DFT results

Within r2SCAN on HSE06 geometries, Pd on Sn's site in rutile SnO2 [P42/mnm] (charge +1, spin 1/2, about C2v symmetry, nucleus: Pd with 6 O at 1.95 to 2.00 Å, part of the defect, 1.95 Å from the atom with the most spin) (remark: transition-metal guests' couplings missed their lab check; the orbital term is left out, and may be large) is found to have an axial ¹⁰⁵Pd hyperfine coupling b (A∥ = a + 2b) of 14.9 MHz.